Calculated properties

| Formula | Symmetry | Method | Drude plasma frequency [eV] | rms band velocity at the Fermi level [×10⁵ m/s] | ρ0λ product [×10⁻¹⁶ Ω m²] | min. plasma freq. [eV] | Highest plasma frequency ωp in any direction [eV] | ρλ along the most favorable axis [×10⁻¹⁶ Ω m²] |
|---|---|---|---|---|---|---|---|---|
| GaNi12Zr3 | P4/mmm | r2SCAN | 2.00 | 2.16 | 37.5 | 1.53 | 2.20 | 31.2 |
| Au2Sc3 | P4/mbm | r2SCAN | 2.14 | 2.02 | 24.8 | 1.85 | 2.63 | 19.1 |
| Au4Ca3In | R-3m | r2SCAN | 4.54 | 6.69 | 17.2 | 4.22 | 4.68 | 15.8 |
| Ir3MnSc2 | P63/mmc | r2SCAN | 1.74 | 1.69 | 29.7 | 1.58 | 1.82 | 27.5 |